{"formula": "Ni2RuSi5Ti2", "sg": "P4/mmm", "xc": "DFT-HSE06", "remark": "doubtful: it includes the strain energy of another functional's geometry", "E_f [eV per atom]": -0.49}